HF-treated Si(111) (starting termination of one H per top Si, uptake of 0.9 HF per nm²), recoil ejection of SiF from the surface, recoil: 9.024 eV to whole SiF, direction: outward normal, Si-Si bonds to surface: 3, depth of group's Si below highest atom: 1.63 Å, cell: 1.15 nm², temperature: 0 K, one trajectory by r2SCAN molecular dynamics -> normal translational energy of SiF at t = 8.76 fs 8.22 eV, normal translational energy of SiF at t = 17.76 fs 6.26 eV, normal translational energy of SiF at t = 29.76 fs 3.79 eV, normal translational energy of SiF at t = 43.26 fs 2.08 eV, normal translational energy of SiF at t = 62.76 fs 1.24 eV, normal translational energy of SiF at t = 88.26 fs 0.73 eV